Formula & Case & Functional & Remark & Result \\
\hline
(111) surface of germanium with every outermost atom terminated by a single chlorine atom & etch step (*Ge)3GeCl + H2O(g) → (*Ge)2GeCl(OH) + *GeH (H2O breaking the Ge-Ge back bond), in-plane cell area of 1.25 nm² & rev-vdW-DF2//r2SCAN+rVV10 & r2SCAN+rVV10 missed its lab check on barriers & barrier height ΔE‡ above the adsorbed pre-reaction complex 2.16 eV; energy of the transition state with respect to the infinitely separated reactants 2.04 eV; reverse barrier height 1.00 eV; overall Ea (max. rise from any state to a later state) 2.16 eV \\
α-cristobalite SiO2(101) with 4.9 single silanols per nm² & reaction O-H* + SiH3(NiPr2) → O-SiH3* + HNiPr2 (first ligand exchange), 1.63 nm² cell & r2SCAN+rVV10 & this method missed its lab check on barriers & ΔE‡ (from the adsorbed state) 0.35 eV; ETS − E(separated reactants) -0.47 eV; reverse reaction barrier relative to the adsorbed product state 0.73 eV; overall kinetic barrier for reaction and desorption (largest cumulative climb between any state and a later one) 0.45 eV \\
mono-H-terminated Si(111), one H per top-layer Si & etch step Cl(g) → Cl (on the site's own Si), with none of the surface's bonds parted (the first reaction of Cl• near the Si-Si back bond of (*Si)3SiCl), cell area 1.15 nm² & r2SCAN+rVV10 & this method missed its lab check on barriers; a barrierless path may exist; a structure isn't fully relaxed; another bond may react more easily; its electronic state is in doubt; semilocal DFT tends to lower or remove radicals' barriers; the etchant has already bound at the start; the saddle may be that of another motion & activation barrier relative to the initial state 0.31 eV \\
otherwise adsorbate-free AlN(10-10) surface & reaction H* + H* → H2(g) (recombinative desorption) at two bonded surface atoms (Al-H and N-H), surface supercell of 1.23 nm² & ωB97M-V//r2SCAN+rVV10 & r2SCAN+rVV10 missed its lab check on barriers & activation energy 2.07 eV; reverse reaction barrier relative to the adsorbed product state 0.57 eV \\